compound, system, functional, remark, energy difference between substitutional Co and the most stable state of Co there [eV], energy difference between the substitutional Co–vacancy pair on Rh sites and the most stable state of Co there [eV]
migration of cobalt in the plane of the coincidence interface between Rh(111) and the Ti-terminated (111) face of TiN, "16:13 lattice match, 13.9° rotation, strains of -0.4% and -0.4% in TiN", RPBE, the same calculation in r2SCAN missed its lab check; an idealized interface, 0.00, 1.35